| crystal | space group | case | experiment | functional | remark | theoretical band gap [eV] |
|---|---|---|---|---|---|---|
| WNi4Al | F-43m | on the lattice of WMn4Al | - | HSE03 | - | 0.00 |
| CuIn3Bi3 | Fmm2, No. 42 | - | - | HSEsol | - | 0.00 |
| CClN | Pmmn, No. 59 | P = 4.5 GPa | - | DD-r2SCANH | - | 8.24 |
| Sr3CdO4 | Pm-3m, No. 221 | - | - | DD-r2SCANH+SOC | - | 2.76 |
| Pd3IrGe4 | C2/m | on the lattice of Co3IrGe4 | - | DFT-HSE06 | - | 0.00 |
| Hf2Ni2AlAs | I-42d | -1% uniaxial strain along [001] | - | DD-r2SCANH | - | 0.82 |
| In2Ga2AlSb5 | C2221 | - | - | DFT-HSE06 | - | 0.76 |
| Al4AsSb3 | Fmm2, No. 42 | - | - | DFT-HSE06 | - | 1.69 |
| C21H12OTe2 | P2/c, No. 13 | - | - | DSH | doubtful: the cells may differ in a second way, such as a distortion that only some of them made, so their differences needn't come from the stated change | 1.84 |
| beta-FeSi2 | - | -3% equibiaxial strain in (010), other strain components zero | unstrained FeSi2 (orthorhombic β, Cmce): band gap 0.85 eV (298 K, direct) | DFT-PBEsol | - | 0.92 |
| C14H4S12 | P-1 | +1% uniaxial strain along [010] | - | M06-HF | - | 7.10 |
| IrSeBr | Pmmn, No. 59 | keeping the IrSBr lattice | - | HSE06+D3(BJ) | - | 0.88 |
| LaCrCl2F4 | I4/mmm, No. 139 | +2% equibiaxial strain in (001), other strain components zero | - | HSE12s | - | 4.68 |
| Ti4InPbN2 | P-6m2, No. 187 | keeping the Ti4InGeN2 lattice | - | r2SCAN+rVV10 | - | 0.00 |
| GaAl4AsSb4 | Imm2, No. 44 | P = 3 GPa | - | TASK | - | 1.51 |
| Sn2BiSbSe2S3 | Cm | - | - | vdW-DF | - | 0.00 |